DFT results

Task: estimate the transition-state theory on optB88-vdW//r2SCAN+rVV10 result for the reaction MoCl5 → MoCl4* + Cl* at a full inhibitor layer of trimethoxy(phenyl)silane (bound by SiPh(OMe)3 → SiC8H11O2* + CH3O*; 1.1 per nm²) on bare TiN(100) slab (at a gas pressure of 10 Pa, in a 1.78 nm² simulation cell) (remark: not checked against measurements; its electronic state is in doubt; the product can fall back, so it assumes a further step that takes 1 s; with estimated vibrations).
Answer: log10 of the net rate per site in s⁻¹, ignoring competing reactions (250 °C) -3.4, log10 of the net rate per site in s⁻¹, ignoring competing reactions (400 °C) -2.6 and log10 of the net rate per site in s⁻¹, ignoring competing reactions (550 °C) -2.0

Task: estimate the ωB97X-D3(BJ) result for gaseous TeMe(vinyl)⁺ (doublet, cation of: methyl(vinyl)tellurium).
Answer: Hirshfeld charge on the Te atom 0.65 e, Hirshfeld charge on the methyl ligand 0.15 e, Hirshfeld charge on the vinyl ligand 0.20 e, Hirshfeld spin population on the Te atom 0.76, Hirshfeld spin population on the methyl ligand 0.05 and Hirshfeld spin population on the vinyl ligand 0.20

Task: estimate the RPBE result for the Σ41 (443)[1-10] symmetric tilt grain boundary in fcc Ir (remark: the same calculation in r2SCAN missed its lab check; a lower structure may exist).
Answer: grain boundary energy 1.344 J/m²

Task: estimate the HSE06 result for Ge substituting for Zr paired with an interstitial F atom in monoclinic zirconium oxide (most favourable atomic arrangement for each defect charge) (remark: not checked against measurements).
Answer: change in formation energy at a hydrostatic volume change of -1.5% (charge -3, Fermi level at the valence band top) 277 meV, change in formation energy at a hydrostatic volume change of +1.5% (charge -3, Fermi level at the valence band top) -213 meV, change in formation energy at -2% biaxial strain in the (001) plane (charge -3, Fermi level at the valence band top) 474 meV, change in formation energy at +2% biaxial strain in the (001) plane (charge -3, Fermi level at the valence band top) -405 meV and change in formation energy at -1% strain under uniaxial stress along [100] (charge -3, Fermi level at the valence band top) 141 meV

Q: What does r2SCAN give for F on O's site in amorphous InGaZnO4 of low density (5.53 g/cm³) (charge +1, as a fluoride ion, with F bonded to Zn at 1.91 Å, In at 2.10 Å) (remark: a learned potential made the glass)?
A: The highest harmonic wavenumber of the defect's atoms, with the host held is 467 cm-1 and the Bader charge of that F is -0.77 e.

Q: What does scalar-relativistic LDA give for the Br + Sn system (two neutral atoms in free space) (lowest-energy state found, zero impact parameter, as a function of c.m. collision energy) (remark: not checked against measurements)?
A: The distance of closest approach (at 1 eV) is 1.871 Å, the distance of closest approach (at 3 eV) is 1.805 Å, the distance of closest approach (at 10 eV) is 1.654 Å, the distance of closest approach (at 30 eV) is 1.441 Å, the distance of closest approach (at 100 eV) is 1.159 Å and the distance of closest approach (at 300 eV) is 0.914 Å.

Q: What does r2SCAN give for an As dangling bond, one As, one Ga and one In backbond, near the Al<sub>2</sub>O<sub>3</sub>/In<sub>0.5</sub>Ga<sub>0.5</sub>As(001) interface with As-terminated In<sub>0.5</sub>Ga<sub>0.5</sub>As (1.4 Å into the In0.5Ga0.5As from interface 2, the lower As-terminated (001) face of In0.5Ga0.5As against Al2O3, total charge 0, reaction: among the atoms of As• + H2O, a step that breaks O-H and forms As-H) (remark: one path at one site in one model; a more direct path may be much lower; the reactants have a lower arrangement; not checked against measurements)?
A: The forward barrier is 0.20 eV.

Q: What does HSE06 on r2SCAN+rVV10 geometries give for layered hexagonal (held flat) GaN with Ca on 25% of the cation sites and Si on 25% of the cation sites (stress-free, one quasi-random Ga24Ca12Si12N48 cell) (remark: not checked against measurements)?
A: The highest filled level relative to the wurtzite phase's (aligned at the anions) is 0.34 eV and the lowest empty level relative to the wurtzite phase's (aligned at the anions) is -0.31 eV.

Q: What does DD-r2SCAN give for an interstitial Mo atom in 4H-silicon carbide in No. 186 (spin-polarized, total moment 3 μB at charge state +3 and 2 μB at charge state +2) (remark: the spin is unsure; such values missed their lab check)?
A: The vertical emission energy if radiative (electron capture at charge +3) is 2.64 eV, the vertical photoionization energy (electron release from charge +2) is 3.32 eV, the vertical emission energy if radiative (hole capture at charge +2) is 0.18 eV and the vertical photoionization energy (hole release from charge +3) is 0.86 eV.

Q: What does r2SCAN+rVV10 give for the etch step (*Si)2GeCl2 + H(g) → (*Si)GeHCl2 + *Si• (H• breaking the Ge-Si back bond, from the Ge side; once the site has reacted with 1 Cl2) on Si<sub>0.5</sub>Ge<sub>0.5</sub>(100)-(2×1) with one Cl per dimer atom (bonded neighbors of one Ge in the initial state: Cl (2.14 Å), Cl (2.24 Å), Si (2.37 Å), Si (2.46 Å), lateral cell area 1.22 nm²) (remark: includes the strain of a crowded layer; one random arrangement of the alloy)?
A: The length of the new Ge-H bond in the product is 1.53 Å.

Task: estimate the BEEF-vdW on rescaled rev-vdW-DF2 geometries result for In in place of one Pd atom 4.5 Å below the Pd(111) surface (remark: the same calculation in rev-vdW-DF2 missed its lab check on pure metals).
Answer: substitution energy (In taken from gaseous InH3 minus 3/2 H2, Pd returned to solid Pd) -4.00 eV

Task: estimate the LAK on r2SCAN geometries result for Br-doped SnO<sub>2</sub> (P42/mnm, 3.12% of O sites substituted, 1.7×10²¹ cm⁻³) (periodic array of neutral dopants, at the undoped r2SCAN lattice, site symmetry m, no spin-orbit coupling) (remark: not checked against measurements; another form is close in energy, and other methods may prefer it).
Answer: dopant scattering potential for electrons (rms matrix element times cell volume, between states 0.82 Å⁻¹ apart and 1.90 eV from the band edge) 32 eV Å³

Q: What does r2SCAN on r2SCAN+rVV10 geometries give for a surface W atom (bonded to H and 10 W, and to N of the adsorbate; 0.2 Å above the adsorbate-free surface's top heavy atom) beside reacted Ti(NMe2)4 (split into C8H23N4Ti (on W) and H (on W)) on clean (110) surface of tungsten (adsorbed at a surface density of 0.88 × 10¹⁴ per cm²) (remark: other products may be lower)?
A: The Bader charge of W (ground state) is 0.34 e and the Bader charge of W (with the core hole, counting its charge) is -0.24 e.

Task: estimate the LAK result for Chevrel phase CdMo<sub>6</sub>Se<sub>8</sub> (r2SCAN lattice parameters and atomic positions).
Answer: product ρλ of resistivity and mean free path (constant mean free path, along a) 51.6 ×10⁻¹⁶ Ω m², product ρλ of resistivity and mean free path (constant mean free path, along c) 41.7 ×10⁻¹⁶ Ω m² and product ρλ of resistivity and mean free path (constant mean free path, from the conductivity's mean over directions) 47.8 ×10⁻¹⁶ Ω m²

Task: estimate the ωB97M(2)//PBE0-D3(BJ) result for the gas-phase reaction SiMe3(NEtMe) → SiMe3 + NEtMe (remark: not checked against measurements).
Answer: bond dissociation enthalpy at 298 K 401.2 kJ/mol

Q: What does r2SCAN give for interstitial N next to interstitial N in monoclinic HfO2 in P21/c (charge -2, at a 3-fold site of O, C1 symmetry, local vibrational mode: the only one, mainly a stretch of N-N)?
A: The share of the mode's kinetic energy (on the other of the defect's two N) is 0.51 and the share of the mode's kinetic energy (on one of the defect's two N) is 0.49.

Q: What does PBEsol give for rutile TiO2 with 2 Al for Ti and 1 O vacancy in 8 formula units (lowest arrangement found, (101) film clamped to the lattice of RuO2, space group P1, the ideal rutile cell's axes, single domain at 0 K and fixed strain) (remark: the same calculation in r2SCAN+rVV10 missed its lab check; undoped rutile TiO2 comes out much too soft)?
A: The lowest principal static permittivity is 28.8, the middle principal static permittivity is 31.0 and the highest principal static permittivity is 76.7.

Task: estimate the HSE06 result for a B substitutional paired with an interstitial Co atom in Si (silicon) (net charge 0, S = 1 spin state, roughly trigonal (C_3v)).
Answer: net spin on all the B atoms 0.06 electrons, net spin on all the Co atoms 1.79 electrons and net spin on all the Si atoms 0.15 electrons

Task: estimate the binary-encounter-Bethe (BEB) theory on Hartree-Fock orbitals with an ωB97M-V threshold result for gaseous TaH2F2 (name: difluorodihydridotantalum) (remark: not checked against measurements; Hartree-Fock's electronic state may differ from DFT's).
Answer: total electron-impact ionization cross section at 70 eV 6.75 Å², total electron-impact ionization cross section at 100 eV 6.84 Å², total electron-impact ionization cross section at 200 eV 5.84 Å², total electron-impact ionization cross section at 500 eV 3.68 Å² and total electron-impact ionization cross section at 1000 eV 2.30 Å²

Task: estimate the harmonic transition-state theory on r2SCAN+rVV10//rev-vdW-DF2 result for the reaction SiBr2I* → SiBrI* + Br* on Si-terminated TiSi(210) (axes b < c < a) (remark: the same calculation in rev-vdW-DF2 missed its lab check on barriers; the saddle is mainly another motion than the bond's breaking).
Answer: log10 of the forward rate constant in s⁻¹ (200 °C) 11.5, log10 of the forward rate constant in s⁻¹ (300 °C) 11.6, log10 of the forward rate constant in s⁻¹ (400 °C) 11.8 and log10 of the backward rate constant in s⁻¹ (300 °C, per site at unit coverages) 9.6

Task: estimate the LDA + Landauer transport result for the CsCl-type NiAl(110) / O (27.6 atoms/nm²) / CsCl-type NiAl(110) stack (listed in order from bottom to top, close-packed rows aligned in plane) (remark: the same calculation in r2SCAN missed its lab check on sharp joins of pure metals; an idealized interface; tunneling, so only an order of magnitude; its magnetic state is unsure; a lower structure may exist).
Answer: specific resistance of one spin channel alone (spin up) 242 fΩ m² and specific resistance of one spin channel alone (spin down) 242 fΩ m²

Q: What does rev-vdW-DF2 give for Hf(NMe2)4 adsorbed on bare β-Mo2N(001) (non-dissociative adsorption, θ = 0.69 nm⁻²) (remark: the same calculation in r2SCAN+rVV10 missed its lab check; the surface is metastable, as it has a lower form)?
A: The adsorption energy (negative if bound) is -3.57 eV.

Task: estimate the transition-state theory on ωB97M-V//r2SCAN+rVV10 result for (cyclopentadienyl)tris(dimethylamido)hafnium adsorbed on a full inhibitor layer of (dimethylamino)trimethylsilane (bound by SiMe3(NMe2) + H* → SiC3H9* + C2H7N; 2.8 per nm²) on amorphous SiO<sub>2</sub> with 4.1×10¹⁴ OH/cm² (surface cell area 1.45 nm²) (remark: not checked against measurements; one patch of a glass that a learned potential made; the slab has a lower form; with estimated vibrations).
Answer: log10 of the rate constant of molecular desorption in s⁻¹ (150 °C) 11.3 and log10 of the rate constant of molecular desorption in s⁻¹ (250 °C) 12.8

Task: estimate the r2SCAN result for O interstitial near the Si(110) interface with SiO<sub>2</sub> (0.3 Å into the Si from interface 1, bonded to 3 Si at charge +2, bonded to 2 Si at charge 0, Fermi level at the VBM of Si, against O2 molecules) (remark: one site in one model; not checked against measurements).
Answer: formation energy (charge 0) -4.12 eV